First-principles data

Within PBEsol, CsCdIrCl6 (P312) is found to have a Hill shear modulus of 6.91 GPa, a VRH Young's modulus of 18.42 GPa, an elastic tensor component C11 of 35.08 GPa, an elastic tensor component C12 of 18.53 GPa and an elastic tensor component C13 of 11.49 GPa.